DFT results

With LDA, we obtain for monoclinic Y₂LuF₃Br₆ (C2/m, no. 12) (remark: doubtful: it includes the strain energy of another functional's geometry) a mixing energy relative to YFBr₂ and LuFBr₂ in the Immm structure of -0.008 meV atom⁻¹.